Computed values

TaMnGe$_{4}$ in C2/m, no. 12, (100)-oriented surface, film thickness 12.2 Å / DFT-PBEsol / density of states within about 0.2 eV of the Fermi level: 0.541 states/eV per atom / spin polarisation near the Fermi level: 7.57 % / largest spin moment on one atom: 1.686 μB
RuNiAl$_{6}$ in P-6m2, no. 187 / DFT-PBE / density of states within about 0.2 eV of the Fermi level: 0.344 states/eV per atom
TaNbC$_{2}$ in P-3m1, no. 164, (10-10)-oriented surface, film thickness 8.1 Å / DFT-PBE / density of states within about 0.2 eV of the Fermi level: 0.382 states/eV per atom
Cs (cesium), thin (110)-oriented layer, approximately 8 Å thick / DFT-PBEsol / density of states within about 0.2 eV of the Fermi level: 1.190 states/eV per atom
Nb$_{2}$Mo$_{3}$, thin (100)-oriented layer, approximately 13 Å thick, {211} in cubic notation, with tungsten replacing the outermost molybdenum / DFT-PBE / density of states within about 0.2 eV of the Fermi level: 0.814 states/eV per atom
ThRhSi$_{3}$ in I4mm, no. 107 / DFT (r2SCAN) / density of states within about 0.2 eV of the Fermi level: 0.318 states/eV per atom
PtNiCuAl2 in P3m1, (11-20) surface, 6.1 Å film / DFT-PBE / density of states within about 0.2 eV of the Fermi level: 0.450 states/eV per atom
Ni$_{2}$In$_{3}$ in P-3m1, no. 164, (0001)-oriented surface, film thickness 15.9 Å / DFT (LDA) / density of states within about 0.2 eV of the Fermi level: 0.372 states/eV per atom
Fe$_{2}$PtPd in Pmmm, no. 47, (110)-oriented surface, film thickness 4.3 Å / DFT-PBEsol / density of states within about 0.2 eV of the Fermi level: 0.895 states/eV per atom / spin polarisation near the Fermi level: -63.98 % / largest spin moment on one atom: 2.970 μB
VMoO$_{2}$ in P-3m1, no. 164 / DFT-PBEsol (remark: doubtful) / density of states within about 0.2 eV of the Fermi level: 0.590 states/eV per atom / mean Fermi velocity: 5.537 10⁵ m/s
NbCrGe in P-62m, no. 189, (10-10)-oriented surface, film thickness 17.4 Å / DFT (r2SCAN) (remark: doubtful) / density of states within about 0.2 eV of the Fermi level: 0.654 states/eV per atom
FeCoB2 in Pmn21, (100) surface, 7.5 Å film / DFT-PBEsol / density of states within about 0.2 eV of the Fermi level: 0.600 states/eV per atom / spin polarisation near the Fermi level: -60.60 % / largest spin moment on one atom: 1.893 μB
WMoN in I4$_{1}$md, no. 109, (110)-oriented surface, film thickness 6.0 Å / DFT-PBE / density of states within about 0.2 eV of the Fermi level: 0.814 states/eV per atom
SrZn$_{2}$Sb$_{2}$ in P-3m1, no. 164 / r2SCAN+D4 (remark: doubtful) / density of states within about 0.2 eV of the Fermi level: 0.018 states/eV per atom
TiPtGe2 in Pmn21 / DFT-PBEsol / density of states within about 0.2 eV of the Fermi level: 0.408 states/eV per atom
TaMoGe2Si2, thin film exposing the (100) face, about 8 Å thick (on the ordered crystal's own axes), with Ti for the outermost Ge / SCAN / density of states within about 0.2 eV of the Fermi level: 0.604 states/eV per atom
YInCl$_{2}$ in R3m, no. 160, 2D form, layer number N = 1 / PBE+D3(BJ) / density of states within about 0.2 eV of the Fermi level: 0.959 states/eV per atom
PdTeSe in P3m1, (11-20) surface, 7.8 Å film / DFT (r2SCAN) / density of states within about 0.2 eV of the Fermi level: 0.474 states/eV per atom
BaZn$_{2}$Sn$_{2}$, thin (100)-oriented layer, ≈7 Å thick, Ba → Na substitution at the outermost Ba sites / DFT-PBEsol / density of states within about 0.2 eV of the Fermi level: 0.415 states/eV per atom
ThCd2 in P6/mmm, (11-20) surface, 10.0 Å film / DFT (r2SCAN) (remark: doubtful) / density of states within about 0.2 eV of the Fermi level: 0.964 states/eV per atom
RuAuGe$_{2}$ in Pmn2$_{1}$, no. 31, (100)-oriented surface, film thickness 3.7 Å / DFT (LDA) / density of states within about 0.2 eV of the Fermi level: 0.858 states/eV per atom
LiTiO2 in I41/amd, (100) surface, 10.2 Å film / DFT-PBE / density of states within about 0.2 eV of the Fermi level: 0.381 states/eV per atom
L12 PdCu3 in Pm-3m / WC / density of states within about 0.2 eV of the Fermi level: 0.377 states/eV per atom / mean Fermi velocity: 6.199 10⁵ m/s
HfVN$_{2}$ in Pmmn, no. 59, (001)-oriented surface, film thickness 10.2 Å / DFT (r2SCAN) / density of states within about 0.2 eV of the Fermi level: 0.471 states/eV per atom
VSSe in P63mc, sheet, 4 layers / PBE+D3(BJ) / density of states within about 0.2 eV of the Fermi level: 0.372 states/eV per atom / spin polarisation near the Fermi level: -27.06 % / largest spin moment on one atom: 0.853 μB
Cu2Al3 in R-3m / DFT-PBEsol / density of states within about 0.2 eV of the Fermi level: 0.328 states/eV per atom
CSi3 in R3m, (11-20) surface, 10.2 Å film / DFT (r2SCAN) / density of states within about 0.2 eV of the Fermi level: 0.210 states/eV per atom
MnP-type iridium monosilicide in Pnma, no. 62 / DFT-PBEsol / density of states within about 0.2 eV of the Fermi level: 0.401 states/eV per atom
RuCoGeSi in P2$_{1}$, no. 4 / DFT-PBEsol / density of states within about 0.2 eV of the Fermi level: 0.489 states/eV per atom / spin polarisation near the Fermi level: -20.38 % / largest spin moment on one atom: 0.705 μB
SrFe2O3 in Cmmm, (100) surface, 3.8 Å film / DFT-PBEsol (remark: doubtful) / density of states within about 0.2 eV of the Fermi level: 0.615 states/eV per atom / spin polarisation near the Fermi level: -93.60 %
Ta$_{5}$NbN$_{6}$ in P-62m, no. 189, (10-10)-oriented surface, film thickness 9.0 Å / DFT (r2SCAN) / density of states within about 0.2 eV of the Fermi level: 0.255 states/eV per atom
CoAgAs$_{4}$ in P2$_{1}$/c, no. 14, (010)-oriented surface, film thickness 12.0 Å / DFT-PBE / density of states within about 0.2 eV of the Fermi level: 0.370 states/eV per atom